According to r2SCAN on HSE06 geometries, substitutional Fe on the Si site in beta-trisilicon tetranitride in P6_3/m, #176 (charge -1, spin 5/2, about Cs symmetry, nucleus: N with 2 Si at 1.68 Å and 1 Fe at 1.90 Å, 1.9 Å from the atom with the most spin) (remark: in a test radical the isotropic part was over 25% off the all-electron value) has an isotropic ¹⁴N hyperfine coupling a of 6.46 MHz and an axial ¹⁴N hyperfine coupling b (A∥ = a + 2b) of -1.02 MHz.
According to PBEsol on HSE06 geometries, C on Al's site in wurtzite AlN in P63mc (charge -2, spin 1/2, about Cs symmetry, nucleus: N with 1 C at 1.53 Å and 3 Al at 1.88 to 1.95 Å, 1.53 Å from the atom with the most spin, mean of 2 alike) (remark: this charge is never the stable one) has an isotropic ¹⁴N hyperfine coupling a of -0.87 MHz, an axial ¹⁴N hyperfine coupling b (A∥ = a + 2b) of 3.19 MHz, a quadrupole coupling eQVzz/h of ¹⁴N of 2.65 MHz and a net spin on the atom (in its Voronoi cell) of 0.065 electrons.
According to r2SCAN on HSE06 geometries, substitutional Fe on the Ga site in gallium mononitride (charge 0, spin 5/2, about C3v symmetry, nucleus: N with 3 Ga at 1.95 Å and 1 Fe at 1.97 Å, 1.97 Å from the atom with the most spin) (remark: in a test radical the isotropic part was over 25% off the all-electron value) has an isotropic ¹⁴N hyperfine coupling a of 6.35 MHz and an axial ¹⁴N hyperfine coupling b (A∥ = a + 2b) of 1.00 MHz.
At the DD-PBE0 on HSE06 geometries level, a N-site vacancy next to an interstitial H atom in sinoite (disilicon dinitride oxide) (charge -1, spin 1/2, about C1 symmetry, nucleus: N with 3 Si at 1.71 to 1.78 Å, 3.21 Å from the atom with the most spin) (remark: this charge is never the stable one) shows an isotropic ¹⁴N hyperfine coupling a of 31.2 MHz, an axial ¹⁴N hyperfine coupling b (A∥ = a + 2b) of 2.24 MHz, a quadrupole coupling eQVzz/h of ¹⁴N of -2.22 MHz and a net spin on the atom (in its Voronoi cell) of 0.056 electrons.